{"formula": "an isolated pair of neutral V and Hf atoms", "case": "lowest electronic state found, relative to the separate atoms", "xc": "scalar-relativistic ωB97M-V", "remark": "not checked against measurements", "interaction potential at an internuclear distance of 0.7 Å [eV]": 630.1, "interaction potential at an internuclear distance of 0.8 Å [eV]": 359.9, "interaction potential at an internuclear distance of 0.9 Å [eV]": 209.0}
{"formula": "an isolated pair of neutral S and Pb atoms", "case": "lowest electronic state found, relative to the separate atoms", "xc": "scalar-relativistic Hartree-Fock", "remark": "not checked against measurements", "interaction potential at an internuclear distance of 0.7 Å [eV]": 651.4, "interaction potential at an internuclear distance of 0.8 Å [eV]": 396.4, "interaction potential at an internuclear distance of 0.9 Å [eV]": 246.8}
{"formula": "B–Sc pair (neutral atoms, isolated)", "case": "lowest electronic state found, relative to the separated-atom limit", "xc": "scalar-relativistic ωB97M-V", "remark": "not checked against measurements", "interaction potential at an internuclear distance of 0.35 Å [eV]": 714.8, "interaction potential at an internuclear distance of 0.4 Å [eV]": 513.1, "interaction potential at an internuclear distance of 0.45 Å [eV]": 381.3, "interaction potential at an internuclear distance of 0.5 Å [eV]": 291.1, "interaction potential at an internuclear distance of 0.6 Å [eV]": 175.4, "interaction potential at an internuclear distance of 0.7 Å [eV]": 104.0}
{"formula": "Mn–Hf pair (neutral atoms, isolated)", "case": "lowest electronic state found, relative to the separated-atom limit", "xc": "scalar-relativistic Hartree-Fock", "remark": "not checked against measurements; lacks spin-orbit coupling, which matters here", "interaction potential at an internuclear distance of 1 Å [eV]": 128.1, "interaction potential at an internuclear distance of 1.1 Å [eV]": 79.47, "interaction potential at an internuclear distance of 1.2 Å [eV]": 50.80, "interaction potential at an internuclear distance of 1.3 Å [eV]": 33.72, "interaction potential at an internuclear distance of 1.4 Å [eV]": 23.09, "interaction potential at an internuclear distance of 1.5 Å [eV]": 16.14}